DFT results

Crystal; Space group; System; Functional; Result
Cu4Cd2Si2Te5S3; P1; -; HSE06; volume 25 Å³ per atom
Bi2Sb2STe5; P-1; Hf substituting for Sb, 1 in 6; rVV10; "lattice constant a 4.400 Å; lattice constant b 7.538 Å; lattice constant c 10.51 Å; mean distance from the doped site to its 6 nearest neighbours 2.858 Å; change in volume per atom 0.583 %"
NiCu3O6; Cmmm; H_O defect (4-fold site), on 1 of 18 sublattice sites; PBEsol+DMFT; "largest lasting moment of a d shell in the paramagnet 1.051 μB; largest instantaneous moment of a d shell 1.494 μB"
BaGaP2O8; C2/m; Ge_P defect, on 1 of 6 sublattice sites; r²SCAN; density of states within about 0.4 eV of the Fermi level 0.752 states/eV per atom